First-principles data

- monoclinic C9H8N4 (space group P21, no. 4): r²SCAN+rVV10 shifted to the HSE06 gap principal index of refraction at λ = 589 nm with vibration direction 30° from c 1.92, RI at 589 nm (along b) 2.35, n(589 nm) at 44° from the a axis 2.51
- tetragonal lithium manganese nitride (Li7MnN4) (space group P42/nmc, no. 137): r²SCAN shifted to the HSE06 gap no(589 nm) 2.51, RI at 589 nm (along c) 2.36
- orthorhombic rubidium lithium terbium sulfide (RbLiTb2S4) (space group Cmcm, no. 63): r²SCAN shifted to the HSE06 gap index of refraction for a-polarized light (589 nm) 2.37, RI at 589 nm (along b) 2.31, RI at 589 nm (along c) 2.34
- monoclinic calcium iron chloride (CaFe2Cl8) (space group C2/c, no. 15): r²SCAN+U+rVV10 shifted to the HSE06 gap n(589 nm) at 65° from the a axis 1.82, principal index of refraction at λ = 589 nm with vibration direction 22° from c 1.86, RI at 589 nm (along b) 1.90
- tetragonal Ce2Ba3O5F2 (space group I4/mmm, no. 139): r²SCAN+U shifted to the HSE06 gap no(589 nm) 1.98, RI at 589 nm (along c) 1.92
- K2EuTa5O15 (space group Pbam): r²SCAN shifted to the HSE06 gap index of refraction for a-polarized light (589 nm) 2.14, RI at 589 nm (along b) 2.09, RI at 589 nm (along c) 2.14
- Na2Li2PdO4 (space group C2/m): r²SCAN shifted to the HSE06 gap principal index of refraction at λ = 589 nm with vibration direction 12° from c 2.14, n(589 nm) at 14° from the a axis 2.34, RI at 589 nm (along b) 2.41
- monoclinic americium titanium oxide (AmTi2O6) (space group C2/m, no. 12): r²SCAN shifted to the HSE06 gap n(589 nm) at 14° from the a axis 2.33, n(589 nm, E nearly ⊥ ac) 2.33, principal index of refraction at λ = 589 nm with vibration direction 17° from c 2.37